aqueous Ge–Ge hydrolysis of the germanium model cluster Ge(GeH3)(OH)2–GeH3, no explicit water beyond the model, etchant concentration 1 mol·L⁻¹, direct mechanism, no adduct formed by ωB97M-V/C-PCM//B3LYP-D4 (remark: this method missed its lab check; the change with temperature is unreliable; ωB97M-V's barriers for Ge and SiGe are far above those from measured etch rates) -> log10 of the pseudo-first-order Eyring rate constant per bond in s⁻¹ at 80 °C in pure water -12.5, log10 of the pseudo-first-order Eyring rate constant per bond in s⁻¹ at 160 °C in pure water -8.6
the aqueous cleavage of the Si-Br bond of Si(SiH3)3-Br (a cluster model of silicon after a halogen's etch) by HF, 1 further explicit water, etchant at 1 mol/L, associative path by LC-ωPBE-D3(BJ)/SMD//B3LYP-D4 (remark: this method missed its lab check; the change with temperature is unreliable) -> log10 of the reaction rate per bond in 1/s from the Eyring equation at 80 °C with 1 M etchant 5.5
cleavage of the Zn–S bond by aqueous OH⁻ in the Zn(OH)(H2O)2-SH cluster model of ZnS, with 3 extra water molecules treated explicitly, 1 mol L⁻¹ etchant, via hydrolysis by PBE0-D3(BJ)/SMD//B3LYP-D4 (remark: this method missed its lab check; the change with temperature is unreliable; the metal has fewer neighbors than in many solids, so may react far more easily than its film; the metal may hold too few waters; ωB97M-V's barriers on metals are below measured ones) -> log10 of the reaction rate per bond in 1/s from the Eyring equation at 80 °C with 1 M etchant 3.8
the aqueous oxidation of the Si-Ge bond of SiH2(GeH3)-GeH3 (a cluster model of SiGe) by HOCl, 3 further explicit waters, etchant at 1 mol/L, one-step oxidation by LC-ωPBE-D3(BJ)/SMD//B3LYP-D4 (remark: this method missed its lab check; the change with temperature is unreliable; only the oxidant's O transfer was searched, and its Cl transfer may be much faster; ωB97M-V's barriers for Ge and SiGe are far above those from measured etch rates) -> log10 of the reaction rate per bond in 1/s from the Eyring equation at 80 °C with 1 M etchant -6.7
Si-O bond breaking by acid hydrolysis (H3O⁺, aqueous) in the Si(OH)2F-OSi(OH)3 cluster model of SiO2, explicit solvation by 6 further H2O, 1 mol dm⁻³ etchant, by an associative mechanism by ωB97M-V/C-PCM//B3LYP-D4 (remark: this method missed its lab check; the change with temperature is unreliable; probably too high, as the hydronium must stay beside the bond) -> log10 of the reaction rate per bond in 1/s from the Eyring equation at 80 °C with 1 M etchant 0.2, log10 of the reaction rate per bond in 1/s from the Eyring equation at 160 °C with 1 M etchant 0.2
the aqueous cleavage of the Mo-O bond of MoO2(OH)-OMoO2OH (a cluster model of MoO3) by OH⁻, 6 further explicit waters, etchant at 1 mol/L, hydrolysis by LC-ωPBE-D3(BJ)/SMD//B3LYP-D4 (remark: this method missed its lab check; the change with temperature is unreliable; the metal has fewer neighbors than in many solids, so may react far more easily than its film; the metal may hold too few waters; ωB97M-V's barriers on metals are below measured ones; forms with a further bridge, which can be much lower, were left out) -> log10 of the reaction rate per bond in 1/s from the Eyring equation at 80 °C with 1 M etchant 7.3
HF-mediated Si–N bond breaking with H3O⁺ participation in the SiF3-NHSi(NH2)3 cluster model of SiN_x in aqueous media, with 3 extra water molecules treated explicitly, 1 mol L⁻¹ preassembled etchant, via an associative pathway by LC-ωPBE-D3(BJ)/SMD//B3LYP-D4 (remark: this method missed its lab check; the change with temperature is unreliable; ωB97M-V's Si-N barriers are far below those from measured etch rates) -> lg(k/s⁻¹) per bond from Eyring theory at 80 °C and c(preassociated etchant) = 1 mol/L 6.9
the aqueous oxidation of the Si-H bond of SiH(SiH3)2-H (a cluster model of silicon) by HO2⁻, 6 further explicit waters, etchant at 1 mol/L, multistep oxidation by ωB97M-V/C-PCM//B3LYP-D4 (remark: this method missed its lab check; the change with temperature is unreliable) -> log10 of the reaction rate per bond in 1/s from the Eyring equation at 80 °C with 1 M etchant -0.9
aqueous cleavage of the Ge-Ge bond of GeH3-GeH3 (a cluster model of germanium) by F⁻ with NH4⁺, 3 more waters included explicitly, 1 mol dm⁻³ etchant with its components already associated, proceeds directly with no adduct by ωB97M-V/C-PCM//B3LYP-D4 (remark: this method missed its lab check; the change with temperature is unreliable; ωB97M-V's barriers for Ge and SiGe are far above those from measured etch rates) -> lg(k/s⁻¹) per bond from Eyring theory at 80 °C and c(preassociated etchant) = 1 mol/L -9.7
the aqueous cleavage of the Si-N bond of Si(NHSiH3)F2-NHSiH3 (a cluster model of silicon nitride) by F⁻ with NH4⁺, 3 further explicit waters, etchant at 1 mol/L, its parts already together, associative path by PBE0-D3(BJ)/SMD//B3LYP-D4 (remark: this method missed its lab check; the change with temperature is unreliable; a lower path may exist; ωB97M-V's Si-N barriers are far below those from measured etch rates) -> lg(k/s⁻¹) per bond from Eyring theory at 80 °C and c(preassociated etchant) = 1 mol/L 3.9
wet-etch step in which water cleaves the Ti-O bond of TiF3-OSi(OH)3 (cluster model of Ti silicate), hydrolysis in pure H₂O, 3 explicit waters in addition to the reactants by LC-ωPBE-D3(BJ)/SMD//B3LYP-D4 (remark: this method missed its lab check; the change with temperature is unreliable; rough, as its top isn't a saddle; the metal has fewer neighbors than in many solids, so may react far more easily than its film; the metal may hold too few waters; ωB97M-V's barriers on metals are below measured ones; forms with a further bridge, which can be much lower, were left out) -> log10 of the pseudo-first-order Eyring rate constant per bond in s⁻¹ at 80 °C in pure water 7.7, log10 of the pseudo-first-order Eyring rate constant per bond in s⁻¹ at 160 °C in pure water 8.8
cleavage of the Ge–O bond by aqueous OH⁻ in the Ge(OGeH3)2(OH)-OGeH3 cluster model of GeO2, explicit solvation by 3 further H2O, 1 mol dm⁻³ etchant, by an associative mechanism by PBE0-D3(BJ)/SMD//B3LYP-D4 (remark: this method missed its lab check; the change with temperature is unreliable) -> log10 of the reaction rate per bond in 1/s from the Eyring equation at 80 °C with 1 M etchant 5.0
cleavage of SiH(NH2)2-H at its Si-H bond by the HF2⁻ anion in water, a cluster model of hydrogen-rich nitride or polysilazane, explicit solvation by 3 further H2O, 1 mol dm⁻³ etchant, by an associative mechanism by ωB97M-V/C-PCM//B3LYP-D4 (remark: this method missed its lab check; the change with temperature is unreliable; probably overstates the barrier, as another protonated group would leave first) -> log10 of the reaction rate per bond in 1/s from the Eyring equation at 80 °C with 1 M etchant -0.6
HF-mediated Ge–Si bond scission in the SiGe model cluster GeH2(SiH3)-SiH3 in water, no explicit water beyond the model, etchant concentration 1 mol·L⁻¹, direct mechanism, no adduct formed by ωB97M-V/C-PCM//B3LYP-D4 (remark: this method missed its lab check; the change with temperature is unreliable; ωB97M-V's barriers for Ge and SiGe are far above those from measured etch rates) -> log10 of the reaction rate per bond in 1/s from the Eyring equation at 80 °C with 1 M etchant -18.4
splitting of the SiHF-Si bond by NH2O⁻ at a (100)-type edge atom of a water-solvated ten-atom silicon cage with dangling bonds saturated by hydrogen, explicit solvation by 3 further H2O, 1 mol dm⁻³ etchant, by an associative mechanism by PBE0-D3(BJ)/SMD//B3LYP-D4 (remark: this method missed its lab check; the change with temperature is unreliable; another path, with a much lower barrier, may be taken instead) -> log10 of the reaction rate per bond in 1/s from the Eyring equation at 80 °C with 1 M etchant 5.8
rupture of the Si–N linkage upon HF2⁻ attack on Si(OH)3–NHSiH3 (a molecular model of silicon nitride) in aqueous media, explicit solvation by 2 further H2O, 1 mol dm⁻³ etchant, by an associative mechanism by r2SCAN-D4/SMD//B3LYP-D4 (remark: this method missed its lab check; the change with temperature is unreliable; ωB97M-V's Si-N barriers are far below those from measured etch rates) -> log10 of the reaction rate per bond in 1/s from the Eyring equation at 80 °C with 1 M etchant 5.0